DFT results

PBEsol on HSE06 geometries run on gallium arsenide, O_{As} center, charge 0, spin 1/2, about C3v symmetry, nucleus: As with 4 Ga at 2.45 to 2.46 Å, 6.21 Å from the atom with the most spin, mean of 3 alike (remark: this charge is never the stable one) finished: arsenic-75 quadrupolar coupling constant CQ = -3.40 MHz, Voronoi spin population of the atom = 0.017 electrons